orthorhombic lead bromide (PbBr2) (space group Pnma), +2% [100] uniaxial strain, lateral dimensions fixed by r²SCAN+rVV10 -> total energy per atom referenced to zero strain 0.917 meV/atom, uniaxial stress (tension positive) 0.514 GPa